| Crystal | Space group | Case | Functional | Result |
|---|---|---|---|---|
| CuMgZnTe3 | C2/m | - | r²SCAN+rVV10 | largest atomic moment 0.16 μB; magnetisation 0.00 T; size of the spin polarisation at Fermi level 0.00 %; lead of parallel spins over the best other order -4.1 meV per magnetic atom |
| Hf6C5Sb2 | R-3m | - | r²SCAN+rVV10 | density 11.18 g/cm³; energy above competing phases 5 meV/atom; cohesive energy 7.45 eV/atom; states at Fermi level 0.17 per eV per atom |
| Cu2ZnGeO4 | I-42d | (103)-oriented surface | r2SCAN | surface energy 1.01 J/m2 |
| ZnAuF7 | Pmma | - | HSE06 | calculated least direct gap 3.53 eV; calculated band gap with spin-orbit coupling 3.20 eV |